V_{O}-V_{O} in m-zirconia (charge +1, spin 1/2, on the O site with 4 Zr at a mean 2.21 Å and the O site with 3 Zr at a mean 2.09 Å, about C1 symmetry, nucleus: Zr with 7 O at 2.06 to 2.27 Å, 3.41 Å from the atom with the most spin) was studied in PBEsol on HSE06 geometries (remark: not checked against measurements), where its ⁹¹Zr quadrupole coupling constant CQ equals -28.3 MHz.
Within PBEsol on HSE06 geometries, N_{O}-V_{O} in HZO in Pc (polar orthorhombic phase, Hf and Zr in alternate (001) planes, charge 0, spin 1/2, on the O site with 1 Hf and 2 Zr at a mean 2.11 Å and the O site with 2 Hf and 2 Zr at a mean 2.19 Å, about C1 symmetry, nucleus: Zr with 5 O at 2.04 to 2.26 Å and 1 N at 2.07 Å, 3.93 Å from the atom with the most spin) is found to have a ⁹¹Zr quadrupole coupling constant CQ of -41.6 MHz and a Voronoi spin population of the atom of 0.135 electrons.